Calculated properties

| crystal | symmetry | system | functional | remark | result |
|---|---|---|---|---|---|
| Ca2GeO4 | Pbam | on the lattice of Ca2SnO4 | GGA-PBEsol | without LO-TO splitting | highest optical phonon frequency at Γ 611 cm-1 |
| Ga2AlSb3 | I-4m2 | - | PET-OMat-S (machine-learned potential) | - | average volume per atom 30 Å3/atom |
| WMo2Cr | P4/mmm | - | r2SCAN meta-GGA | - | θ_D from elastic constants 436.0 K |
| Na2In3Br5 | C2/m | - | mBEEF | - | theoretical VBM–CBM gap 2.4 eV |